First-principles data

Crystal & Space group & System & Theory & Remark & Result \\
\hline
BiY2O2 & I4/mmm & at the r2SCAN equilibrium geometry & LAK + Boltzmann transport with a constant mean free path & the same calculation in r2SCAN missed its lab check; may not be converged; so anisotropic that a polycrystal's value can lie far from the mean; numerically unsure, as it hardly conducts in one direction & apparent carrier density from the size of the mean Hall coefficient at 295 K 2.20 ×10²² cm⁻³ \\
Ni4YB & P6/mmm & at the r2SCAN equilibrium geometry & r2SCAN + Boltzmann transport with a constant mean free path & this method missed its lab check; the bands' parts of the mean Hall coefficient nearly cancel, so unequal scattering could change even its sign; so anisotropic that a polycrystal's value can lie far from the mean & apparent carrier density from the size of the mean Hall coefficient at 295 K 19.1 ×10²² cm⁻³; Hall mobility at 295 K per nm of mean free path 0.206 cm²/(V s) \\
o-RuScSi & - & crystal structure from r2SCAN, cell edges b, a, c in order of increasing length & HSE06 + Boltzmann transport with a constant mean free path & the same calculation in r2SCAN missed its lab check; so anisotropic that a polycrystal's value can lie far from the mean & apparent carrier density from the size of the mean Hall coefficient at 295 K 1.37 ×10²² cm⁻³; Hall mobility at 295 K per nm of mean free path 3.26 cm²/(V s) \\
tetragonal WB & - & at the r2SCAN equilibrium geometry & PBEsol + Boltzmann transport with a constant mean free path & the same calculation in r2SCAN missed its lab check & apparent carrier density from the size of the mean Hall coefficient at 295 K 5.02 ×10²² cm⁻³; Hall mobility at 295 K per nm of mean free path 1.19 cm²/(V s) \\
BaSi2 & P6/mmm & at the r2SCAN equilibrium geometry & HSE06 + Boltzmann transport with a constant mean free path & the same calculation in r2SCAN missed its lab check; the lattice has imaginary phonons at 295 K in one or more functionals; so anisotropic that a polycrystal's value can lie far from the mean & apparent carrier density from the size of the mean Hall coefficient at 295 K 12.5 ×10²² cm⁻³; Hall mobility at 295 K per nm of mean free path 0.393 cm²/(V s) \\
NiCaN & P42/mmc & at the r2SCAN equilibrium geometry & HSE06 + Boltzmann transport with a constant mean free path & the same calculation in r2SCAN missed its lab check; so anisotropic that a polycrystal's value can lie far from the mean; numerically unsure, as it hardly conducts in one direction & apparent carrier density from the size of the mean Hall coefficient at 295 K 5.00 ×10²² cm⁻³ \\
In3Rh & P42/mnm & at the r2SCAN equilibrium geometry & LAK + Boltzmann transport with a constant mean free path & the same calculation in r2SCAN missed its lab check & apparent carrier density from the size of the mean Hall coefficient at 295 K 2.01 ×10²² cm⁻³; Hall mobility at 295 K per nm of mean free path 0.754 cm²/(V s) \\
Ru5Si3 & Pbam & crystal structure from r2SCAN, cell edges c, a, b in order of increasing length & LAK + Boltzmann transport with a constant mean free path & the same calculation in r2SCAN missed its lab check; the mean Hall coefficient's sign depends on the scattering that is assumed; so anisotropic that a polycrystal's value can lie far from the mean & apparent carrier density from the size of the mean Hall coefficient at 295 K 9.55 ×10²² cm⁻³; Hall mobility at 295 K per nm of mean free path 0.406 cm²/(V s) \\
ZrCu2Zn & Fm-3m & r2SCAN structure & HSE06 + Boltzmann transport with a constant mean free path & the same calculation in r2SCAN missed its lab check & apparent carrier density from the size of the mean Hall coefficient at 295 K 1.64 ×10²² cm⁻³; Hall mobility at 295 K per nm of mean free path 2.29 cm²/(V s) \\
D019 WIr3 & P63/mmc & r2SCAN structure & PBEsol + Boltzmann transport with a constant mean free path & the same calculation in r2SCAN missed its lab check & apparent carrier density from the size of the mean Hall coefficient at 295 K 11.0 ×10²² cm⁻³; Hall mobility at 295 K per nm of mean free path 0.552 cm²/(V s) \\
Nb2Se & C2/m & structure optimized with r2SCAN, axes chosen so that a > c > b & PBEsol + Boltzmann transport with a constant mean free path & the same calculation in r2SCAN missed its lab check & apparent carrier density from the size of the mean Hall coefficient at 295 K 1.02 ×10²² cm⁻³; Hall mobility at 295 K per nm of mean free path 2.40 cm²/(V s) \\
CuMg4Y & Cmmm & crystal structure from r2SCAN, cell edges c, a, b in order of increasing length & PBEsol + Boltzmann transport with a constant mean free path & the same calculation in r2SCAN missed its lab check; so anisotropic that a polycrystal's value can lie far from the mean & apparent carrier density from the size of the mean Hall coefficient at 295 K 3.51 ×10²² cm⁻³; Hall mobility at 295 K per nm of mean free path 0.891 cm²/(V s) \\
B2 AlY & - & at the r2SCAN equilibrium geometry & HSE06 + Boltzmann transport with a constant mean free path & the same calculation in r2SCAN missed its lab check & apparent carrier density from the size of the mean Hall coefficient at 295 K 1.43 ×10²² cm⁻³; Hall mobility at 295 K per nm of mean free path 1.92 cm²/(V s) \\
Zn2BaSi2 & I4/mmm & at the r2SCAN equilibrium geometry & HSE06 + Boltzmann transport with a constant mean free path & the same calculation in r2SCAN missed its lab check & apparent carrier density from the size of the mean Hall coefficient at 295 K 0.958 ×10²² cm⁻³; Hall mobility at 295 K per nm of mean free path 2.11 cm²/(V s) \\
LuRh4B4 & P42/nmc & r2SCAN structure & r2SCAN with spin–orbit coupling + Boltzmann transport with a constant mean free path & the same calculation in r2SCAN missed its lab check & apparent carrier density from the size of the mean Hall coefficient at 295 K 5.82 ×10²² cm⁻³; Hall mobility at 295 K per nm of mean free path 0.742 cm²/(V s) \\
IrMgLa4 & F-43m & at the r2SCAN equilibrium geometry & LAK + Boltzmann transport with a constant mean free path & the same calculation in r2SCAN missed its lab check & apparent carrier density from the size of the mean Hall coefficient at 295 K 3.73 ×10²² cm⁻³; Hall mobility at 295 K per nm of mean free path 0.379 cm²/(V s) \\
SnCu2Li & P63/mmc & at the r2SCAN equilibrium geometry & r2SCAN with spin–orbit coupling + Boltzmann transport with a constant mean free path & the same calculation in r2SCAN missed its lab check & apparent carrier density from the size of the mean Hall coefficient at 295 K 2.51 ×10²² cm⁻³; Hall mobility at 295 K per nm of mean free path 1.84 cm²/(V s) \\
In6Au4Rb & P-6m2 & at the r2SCAN equilibrium geometry & r2SCAN with spin–orbit coupling + Boltzmann transport with a constant mean free path & the same calculation in r2SCAN missed its lab check & apparent carrier density from the size of the mean Hall coefficient at 295 K 1.81 ×10²² cm⁻³; Hall mobility at 295 K per nm of mean free path 1.85 cm²/(V s) \\
CsCl-type MgLa & - & at the r2SCAN equilibrium geometry & LAK + Boltzmann transport with a constant mean free path & the same calculation in r2SCAN missed its lab check & apparent carrier density from the size of the mean Hall coefficient at 295 K 7.35 ×10²² cm⁻³; Hall mobility at 295 K per nm of mean free path 0.529 cm²/(V s) \\
Cd3Au & P63cm & at the r2SCAN equilibrium geometry & r2SCAN + Boltzmann transport with a constant mean free path & this method missed its lab check; the bands' parts of the mean Hall coefficient nearly cancel, so unequal scattering could change even its sign & apparent carrier density from the size of the mean Hall coefficient at 295 K 4.56 ×10²² cm⁻³; Hall mobility at 295 K per nm of mean free path 0.860 cm²/(V s) \\
B13C2 & R-3m & r2SCAN structure & r2SCAN + Boltzmann transport with a constant mean free path & this method missed its lab check & apparent carrier density from the size of the mean Hall coefficient at 295 K 4.62 ×10²² cm⁻³; Hall mobility at 295 K per nm of mean free path 0.729 cm²/(V s) \\
YIrSn & Pnma & r2SCAN structure, axes b < a < c & r2SCAN + Boltzmann transport with a constant mean free path & this method missed its lab check; the bands' parts of the mean Hall coefficient nearly cancel, so unequal scattering could change even its sign; so anisotropic that a polycrystal's value can lie far from the mean & apparent carrier density from the size of the mean Hall coefficient at 295 K 7.42 ×10²² cm⁻³; Hall mobility at 295 K per nm of mean free path 0.483 cm²/(V s) \\
InCuPt2 & P4/mmm & at the r2SCAN equilibrium geometry & PBEsol + Boltzmann transport with a constant mean free path & the same calculation in r2SCAN missed its lab check & apparent carrier density from the size of the mean Hall coefficient at 295 K 1.62 ×10²² cm⁻³; Hall mobility at 295 K per nm of mean free path 2.44 cm²/(V s) \\
CsCl-type AgLi & - & at the r2SCAN equilibrium geometry & r2SCAN + Boltzmann transport with a constant mean free path & this method missed its lab check & apparent carrier density from the size of the mean Hall coefficient at 295 K 5.14 ×10²² cm⁻³; Hall mobility at 295 K per nm of mean free path 1.25 cm²/(V s) \\